First-principles data

We ran DFT (r2SCAN) on AuIrS2 (P63/mmc) and found that its phonon free energy at 50 K is 44 meV per atom, its phonon free energy at 100 K is 40 meV per atom, its phonon free energy at 200 K is 24 meV per atom, its phonon free energy at 298 K is -2 meV per atom, its phonon free energy at 600 K is -121 meV per atom and its phonon free energy at 1000 K is -337 meV per atom.
When Ni₂ScSbO₆ (R3) (600 K) is calculated with r2SCAN+U, the lattice heat conductivity is 6.4 W/m·K, the kL (no isotope scattering) is 6.4 W/m·K, the κL at 100 nm grain size is 4.3 W/m·K, the lattice thermal diffusivity is 1.8 mm²/s, the volumetric heat capacity at constant volume is 3.53 MJ/(m³ K) and the heat-capacity-weighted anharmonic linewidth-to-frequency ratio in percent is 3.0.
When Sr6Sc2Al4O15 (C2) (at 300 K) is calculated with DFT (r2SCAN), the lattice thermal conductivity κL in the a direction is 2.0 W/m·K, the b-direction phonon thermal conductivity kph is 2.3 W/m·K and the lattice part of the thermal conductivity along c is 2.0 W/m·K.
When MnZrSe₃ (P2₁/m) (600 K) is calculated with r2SCAN+rVV10, the lattice heat conductivity is 0.94 W/m·K, the kL (no isotope scattering) is 0.94 W/m·K, the κL at 100 nm grain size is 0.84 W/m·K, the lattice thermal diffusivity is 0.53 mm²/s, the volumetric heat capacity at constant volume is 1.76 MJ/(m³ K) and the heat-capacity-weighted anharmonic linewidth-to-frequency ratio in percent is 6.7.